gas-phase dissociative ionization e⁻ + Si(nBu)Cl2 → Si(nBu)Cl + Cl⁺ + 2 e⁻
functional: r2SCAN-D4//ωB97X-D3(BJ)
remark: not checked against measurements
thermochemical onset at 0 K: 16.69 eV

gaseous CF2Br2, name: dibromodifluoromethane
functional: PBE0-D3(BJ)//ωB97X-D3(BJ)
IE_v: 10.71 eV
adiabatic ionization energy: 10.39 eV

vacant Ge site near the interface between a SiO₂ layer and the underlying Si₀.₇₅Ge₀.₂₅(001) held at the in-plane lattice constant of Si, at a depth of 7.7 Å in the Si₀.₇₅Ge₀.₂₅ from interface 1, with 1 Ge + 3 Si as nearest neighbors
functional: HISS
remark: one site in one model; the same calculation in HSE06 missed its lab check
thermodynamic charge-state transition energy (+1/0) from the valence band top of Si₀.₇₅Ge₀.₂₅: 0.29 eV

gas-phase dissociative ionization e⁻ + Ru(acac) → Ru + acac⁺ (rearranged) + 2 e⁻, acac: acetylacetonato
functional: CCSD(T)//ωB97X-D3(BJ)
remark: not checked against measurements; a ground state's spin is unsure; an atom's spin-orbit lowering may be too small
thermochemical onset at 0 K: 11.69 eV

short-circuited SrRuO₃/BaTiO₃/SrRuO₃ (001) capacitor with a tetragonal P4mm film and RuO₂-terminated electrodes, 17 cation planes thick, ending in BaO, cubic perovskite SrRuO3 strained to fit the film, abrupt single-domain model, with Ca in place of all the outermost cations at its top interface
functional: TASK on r2SCAN+rVV10 geometries
remark: not checked against measurements; sensitive to spin; a band edge is near the Fermi level in r2SCAN+rVV10, so carriers may spill into the film
difference in average electron barrier height of the two interfaces (polarization up minus down): 0.05 eV

orthorhombic (oIII, Pca2_1) HfO₂ with 3.12% of its oxygen sites left vacant without charge compensation, (001) film at 0% biaxial strain, Hf32O62 cell, uniform polarization reversal with the polar and spacer layers swapping roles
functional: r²SCAN
remark: not checked against measurements
energy of the switched state referenced to the as-built state, dopants staying on the same sites: 14.8 meV per formula unit
spontaneous polarization P_s (half the switched charge along c): 52.5 μC/cm2

beta-Ga2O3 in C2/m, Mg on Ga's site next to a vacancy of O, charge 0, spin 1/2, on the O site with 3 Ga at a mean 1.91 Å and the Ga site with 6 O at a mean 2.00 Å, about C1 symmetry, nucleus: O with 3 Ga at 1.84 to 1.95 Å, 1.84 Å from the atom with the most spin
functional: HSE
remark: this charge is never the stable one
net p-electron spin within the atom's projector augmented-wave sphere: 0.048 electrons

ZnEt2 on the adsorbate-free Pt(111) surface, coverage 0.94 per nm², reacted: split into ZnC2H5 (on Pt) and C2H5 (on Pt), 1 Zn-C bond opened
functional: rev-vdW-DF2
minimum C-Pt distance between adsorbate C and surface Pt: 2.09 Å

InGaZnO₄ with an amorphous structure, Zn atom (bonded to 4 O; 3.76 Å from the defect) at interstitial H (charge -1; as a hydroxyl; nearest metals Zn at 2.3 Å, In at 2.4 Å, Zn at 2.4 Å, Zn at 2.5 Å and Zn at 2.8 Å)
functional: r²SCAN
remark: not checked against measurements; a learned potential made the glass; it may ionize in a larger cell; metals trap two of the electrons, and in HSE06 such forms are almost never as stable as charge +1; includes a lasting rearrangement of the glass; without the cell's charged background, about 0.2 eV higher per unit of positive charge; with the core hole its sign may differ
Zn 1s XPS binding energy shift (initial-state approximation) referenced to the mean of all Zn sites in the defect-free film: 0.33 eV
initial-state chemical shift of the Zn 1s XPS binding energy from the same atom's defect-free value: 0.18 eV

gas-phase protolysis Ru(EtCp)(dmpd) + N2H4 → Ru(NH2NH)(EtCp) + Hdmpd, Hdmpd: 2,4-dimethyl-1,3-pentadiene, dmpd: 2,4-dimethylpentadienyl
functional: ωB97M-V//ωB97X-D3(BJ)
remark: this method missed its lab check on activation energies; the saddle lies below the separated products
enthalpic barrier at 298 K from infinitely separated reactants along the singlet reaction path: 88.7 kJ mol⁻¹

Mo3Si in Pm-3n, Ti on Si's site
functional: RPBE + defect scattering theory
remark: not checked against measurements
residual resistivity per atomic percent in the dilute limit: 9.11 μΩ cm per at.%

yttrium-doped Hf₀.₅Zr₀.₅O₂ in the polar Pca2_1 phase, Y on 6.25% of cation sites with compensating V_O on 1.56% of O sites, Hf₁₅Zr₁₅Y₂O₆₃ SQS (one configuration), (001) film strained biaxially by -1%, collective polarization reversal, anions crossing the cation planes, Pbcm-mediated
functional: HSE06 on r2SCAN+rVV10 geometries
calculated energy band gap (at the transition state): 4.90 eV

monoclinic HfO₂ in No. 14, Cr at an interstitial site, lowest-energy structure on the migration pathway
functional: HSE
remark: a rival form or path lies close; the supercell may bias an open shell's anisotropy; not checked against measurements
lowest principal value of the defect elastic dipole, q = +3, Fermi energy at the valence-band maximum (expansion positive): -6.3 eV
middle principal elastic dipole moment at charge +3, Fermi level at VBM (sign convention: positive expands the crystal): 14.1 eV
largest elastic dipole eigenvalue at charge +3, Fermi energy at the valence-band maximum (positive if the lattice expands): 22.0 eV

[Zn(NH₃)(OH)(H₂O)₃]⁺(aq), TBPY-5 geometry, singlet spin state
functional: B3LYP-D4/C-PCM with no outer waters
harmonic wavenumber of the highest-frequency mode: 3834 cm-1

the third transition state in the aqueous cleavage of the Si-F bond of Si(OH)3-F by water (helped by NH3), 3 further explicit waters, etchant at 1 mol/L, associative path; at this point: Si-F breaks
functional: ωB97M-V/SMD//B3LYP-D4
Si–F(leaving group) Wiberg bond index: 0.18
q_IAO(central Si): 1.92 e
IAO-derived partial atomic charge on the F being displaced: -0.72 e

bare Ru(0001), reaction HfCp(NMe2)3 → C11H22HfN3* + H* (by C-H scission; HfCp(NMe2)3 = (cyclopentadienyl)tris(dimethylamido)hafnium) at a full inhibitor layer of isopropanol (bound by iPrOH → C3H7O* + ½ H2; 3.8 per nm²), 1.57 nm² cell, gas at 10 Pa
functional: transition-state theory on rev-vdW-DF2//r2SCAN+rVV10
remark: not checked against measurements; the inhibitors move aside, over an unknown barrier; with estimated vibrations
Arrhenius activation energy at 250 °C, relative to the adsorbed state: 1.15 eV
log10 of the surface reaction rate constant relative to the adsorbed state, k in s⁻¹, T = 250 °C: -2.8
log10 of the reverse rate constant in s⁻¹ at 250 °C: 6.7
decadic logarithm of the reaction probability per incident molecule at 250 °C: -17.7

AlN(101̄0)-supported Pd_4 cluster (bare support), minimum-energy configuration found, non-reacted with the surface
functional: rev-vdW-DF2
remark: the same calculation in r2SCAN+rVV10 missed its lab check
average adatom–adatom binding energy per atom of the cluster, isolated-adatom reference (positive = attractive): 0.33 eV
energy required to detach a single atom from the cluster onto the bare surface as an isolated adatom: 0.65 eV
excess energy per atom relative to the bulk metal: 0.86 eV
binding energy per atom relative to free atoms (positive = bound): 3.16 eV
energy required to break up into separate 2- and 2-atom clusters on the surface: 0.62 eV

zinc-blende SiGe in F-43m, C on Si's site next to interstitial H, an ordered alloy, charge 0, spin 1/2, about C3v symmetry, nucleus: Si with 4 Ge at 2.35 to 2.40 Å, 2.35 Å from the atom with the most spin, mean of 3 alike
functional: DD-PBE0 on HSE06 geometries
Voronoi spin population of the atom: 0.023 electrons

SiHCH₃* dissociation to CH₃* + SiH* on NiSi₂(111)-Si
functional: RPBE//rev-vdW-DF2
remark: not checked against measurements
ΔE of reaction with adsorbates at infinite separation: -0.20 eV

I2 stacking fault on (0001) in a random wurtzite Ga0.833Sc0.167N alloy, unsegregated
functional: r²SCAN
fault-normal expansion: 0.049 Å

amorphous Ga-Zn mixed oxide with a molar Ga-to-Zn ratio of 1:5, O atom (bonded to 1 Ga and 3 Zn; 2.72 Å from the defect) at an O vacancy holding one H (charge -1; as H on metal; the missing O was bonded to 2 Ga and 1 Zn; nearest metals Ga at 1.7 Å, Zn at 1.8 Å, Ga at 2.5 Å, Zn at 3.1 Å and Zn at 3.3 Å)
functional: LAK on r2SCAN geometries
remark: such values missed their lab check; a learned potential made the glass; metals trap two of the electrons, and in HSE06 such forms are almost never as stable as charge +1; the sign means little, as η is near 1
oxygen-17 quadrupolar coupling C_Q: -2.26 MHz

(benzene)(1,3-cyclohexadiene)ruthenium adsorbed on 4H-SiC(0001), with one OH on each top Si atom, coverage 1.02 per nm², intact
functional: HSE06-D3//r2SCAN+rVV10
remark: not checked against measurements; an idealized termination
adsorption energy, negative when adsorption is favourable: -0.66 eV

diamond cubic Si in Fd-3m, vacancy of Si next to interstitial O, net spin 0 μB at charge 0 and 1 μB at charge -1
functional: HISS
remark: a lower electronic state was found; such values missed their lab check
FWHM at 0 K of the luminescence from electron capture by a centre of charge 0: 0.14 eV
free-to-bound emission linewidth at 0 K (hole capture in charge state -1): 0.11 eV

zinc-blende GaSb, substitutional Ti on the Ga site
functional: DD-RSH-CAM
remark: an unsure finite-size correction; spin-orbit coupling matters here, and is left out; less sure for a partly filled d or f shell; this method missed its lab check
ε(0/-) − E_v: 0.45 eV
E_c − ε(0/-): 0.57 eV

silicon-rich hydrogenated amorphous silicon nitride (SiN:H) with 13% H (modelled as Si52N56H16), reaction Si-N + NH3 → Si-NH2 + H-N of one molecule with one Si-N bond, at one 1.83 Å bond picked for a low product, with the attacked Si bonded to 3 N and 1 Si, and the leaving N to 3 Si at angles of 114° and 125° to the bond
functional: transition-state theory on r2SCAN+rVV10
remark: not checked against measurements; the glass is a bond-switching model; no tunnelling or back reaction
log10(A/s⁻¹) at 25 °C (ZPE term included in A): 14.2
log10 of the first-order rate constant in s⁻¹ at 400 °C for a molecule adjacent to the bond: 4.3
decadic logarithm of the rate in s⁻¹, normalised per bond, with the dissolved molecules in equilibrium with 1 bar of gas at 400 °C: -0.8
log10(A/s⁻¹) at 400 °C (ZPE term included in A): 13.4
log10 of the first-order rate constant in s⁻¹ at 900 °C for a molecule adjacent to the bond: 7.9
decadic logarithm of the rate in s⁻¹, normalised per bond, with the dissolved molecules in equilibrium with 1 bar of gas at 900 °C: 1.5

a-SiO₂-coated a-InGaZnO₄, O vacancy with added H (charge +3; 6.3 Å into the amorphous InGaZnO4 from the interface; nearest its centre are H at 0.0 Å, O at 1.0 Å and O at 1.6 Å) in a stack
functional: PBEsol on HSE06 geometries
remark: atoms' shifts narrowly missed their lab check; one small model of the interface; includes a wider rearrangement of the stack; atoms move off their sites; the passivant doesn't stay bonded at the defect
defect-induced O 1s BE shift in the initial-state approximation (one atom, 2.8 Å from the defect center): 0.86 eV
defect-induced In 3d BE shift in the initial-state approximation (one atom, 2.8 Å from the defect center): 0.55 eV
defect-induced In 3d BE shift in the initial-state approximation (one atom, 2.9 Å from the defect center): 0.75 eV
defect-induced Zn 2p BE shift in the initial-state approximation (one atom, 3.0 Å from the defect center): 1.54 eV
defect-induced initial-state O 1s binding-energy shift for one atom 3.1 Å from the defect center (lower-valued of 2 site types at that distance): 0.42 eV
initial-state ΔBE(O 1s) due to the defect (single atom, higher ΔBE of 2 site types 3.1 Å from defect center): 0.72 eV

gaseous Ru(allyl)(CO), name: (allyl)(carbonyl)ruthenium
functional: ωB97M-V//ωB97X-D3(BJ)
remark: not checked against measurements; unsure, as CCSD(T) disagrees; a ground state's spin is unsure
adiabatic electron affinity (EA_a): 0.83 eV

gas-phase protolysis Ru(C2H5)Cp(CO)2 + N2H4 → Ru(NH2NH)Cp(CO)2 + C2H6
functional: PBE0-D3(BJ)//ωB97X-D3(BJ)
remark: the same calculation in ωB97M-V missed its lab check on activation energies
enthalpic barrier at 298 K from infinitely separated reactants along the singlet reaction path: 203.8 kJ mol⁻¹

tetragonal PbTiO3 in P4mm, Al on Pb's site
functional: r2SCAN with HSE06 band edges + a polaron self-interaction correction
remark: the host's gap is unsure; this method missed its lab check
ε(+/0) − E_v: 2.88 eV
E_c − ε(+/0): 0.18 eV

the gas-phase ligand exchange ZrF4 + AlH3 → ZrHF3 + AlH2F
functional: CCSD(T)//ωB97X-D3(BJ)
remark: not checked against measurements
molar reaction enthalpy Δ_rH at T = 298 K: 30.2 kJ mol⁻¹

fourth intermediate in the aqueous cleavage of the Si-O bond of SiF3-OB(OH)3⁻ (a cluster model of borosilicate glass) by HF, 3 further explicit waters, etchant at 1 mol/L, associative path; at this point: adduct
functional: ωB97M-V/SMD//B3LYP-D4
Si–O(leaving group) Wiberg bond index: 0.39
q_IAO(central Si): 1.98 e
IAO-derived partial atomic charge on the O being displaced: -0.73 e

TiN(111), with a full layer of O in the places of the next N, and H on one O in three versus amorphous HfO2 with 6.7 OH per nm², initial uptake of tetrakis(dimethylamido)hafnium after the inhibitor trimethoxy(propyl)silane (100 Pa; a full layer wherever it stays), precursor at 10 Pa
functional: transition-state theory on optB88-vdW//r2SCAN+rVV10 (no better than guessing on published processes)
remark: r2SCAN+rVV10 missed its lab check on sticking probabilities; first steps on ideal surfaces, not a film's selectivity; one patch of a glass that a learned potential made; the limits are for a further step that takes 1 s or no time; this approach missed its lab check on selectivity; uptake on oxidised TiN may be too high
lower limit of the base-10 logarithm of the rate of uptake on oxidised TiN relative to that on HfO₂ at 150 °C: -13.6
upper limit of the base-10 logarithm of the uptake rate on oxidised TiN relative to HfO₂ at 150 °C: -3.3